* a-HfO₂ (6.7 OH/nm²), reaction CoCp(CO)2 → Co(CO)2* + C5H5* (CoCp(CO)2 = dicarbonyl(cyclopentadienyl)cobalt), surface cell area 1.19 nm²: HSE06-D3(BJ)//r2SCAN+rVV10 (remark: r2SCAN+rVV10 missed its lab check on barriers; a lower path may exist; one patch of a glass that a learned potential made; the saddle may be that of another motion) energy barrier with respect to the adsorbed state 2.14 eV, transition-state energy relative to the separated reactants 1.03 eV